Calculated properties

[DFT (PBEsol)] ZrMnNi2 in Pm, on the lattice of ZrTiNi2: average DOS within approximately ±0.2 eV of the Fermi level = 0.808 states/eV per atom, mean magnitude of the group velocity on the Fermi surface = 2.513 10⁵ m/s, spin polarization near the Fermi level = -12.32 %, maximum spin magnetic moment on a single atom = 3.479 μB
[DFT-LDA] hexagonal MnBi in P63/mmc: average DOS within approximately ±0.2 eV of the Fermi level = 0.996 states/eV per atom, mean magnitude of the group velocity on the Fermi surface = 3.166 10⁵ m/s, spin polarization near the Fermi level = -37.00 %, maximum spin magnetic moment on a single atom = 3.019 μB [observed: ordered moment 4 μB (low-temperature phase, NiAs type, for Mn, 10 K, neutron diffraction)]
[r2SCAN meta-GGA] orthorhombic MoZrV2Si4 in Pmm2, in the HfZrV2Si4 lattice: average DOS within approximately ±0.2 eV of the Fermi level = 0.625 states/eV per atom
[DFT-LDA] trigonal Y2AsTe2S in P-3m1: average DOS within approximately ±0.2 eV of the Fermi level = 0.868 states/eV per atom
[vdW-DF] trigonal NbWSSe3 in P3m1, ε_biax = -1% in the (0001) plane: average DOS within approximately ±0.2 eV of the Fermi level = 0.488 states/eV per atom
[DFT (PBEsol)] La2NiTiS6 in Fm-3m: average DOS within approximately ±0.2 eV of the Fermi level = 0.314 states/eV per atom
[DFT-LDA] tetragonal CuSnO2 in I4mm: average DOS within approximately ±0.2 eV of the Fermi level = 0.532 states/eV per atom, mean magnitude of the group velocity on the Fermi surface = 3.195 10⁵ m/s
[r2SCAN meta-GGA] CuBi2S4, nanosheet, in the MnBi2S4 lattice: average DOS within approximately ±0.2 eV of the Fermi level = 0.512 states/eV per atom
[optB88-vdW] monoclinic TiTaSe2Te2 in Pm (remark: doubtful: it relaxed to a cell whose proportions differ from the given one's by over 8%): average DOS within approximately ±0.2 eV of the Fermi level = 0.567 states/eV per atom
[PW91] cubic ordered Mg0.75Cd0.25 in Pm-3m: average DOS within approximately ±0.2 eV of the Fermi level = 0.396 states/eV per atom, mean magnitude of the group velocity on the Fermi surface = 11.04 10⁵ m/s
[AM05] rhombohedral Sc4IrPtGa2 in R-3m, +1.6% biaxial (0001) strain at constant perpendicular cell length: average DOS within approximately ±0.2 eV of the Fermi level = 0.499 states/eV per atom
[PBE+U] Cu3AsP2Cl2 in Fmm2, at 1.5 GPa: average DOS within approximately ±0.2 eV of the Fermi level = 0.338 states/eV per atom
[DFT (PBEsol)] BaRu3O6 in R3m (remark: doubtful: the cell's symmetry or starting geometry may have kept it from a lower structure): average DOS within approximately ±0.2 eV of the Fermi level = 0.736 states/eV per atom, spin polarization near the Fermi level = -1.83 %, maximum spin magnetic moment on a single atom = 0.138 μB
[PW91] SnGe in P63mc, +2.4% uniaxial strain along [0001], other dimensions held: average DOS within approximately ±0.2 eV of the Fermi level = 0.058 states/eV per atom, energy relative to the unstrained structure = 5.346 meV per atom, uniaxial tensile stress (negative in compression) = 2.342 GPa
[RPBE] B2 CaCd in Pm-3m: average DOS within approximately ±0.2 eV of the Fermi level = 0.693 states/eV per atom, mean magnitude of the group velocity on the Fermi surface = 6.910 10⁵ m/s
[RPBE] antiperovskite Cr3GaN: average DOS within approximately ±0.2 eV of the Fermi level = 1.066 states/eV per atom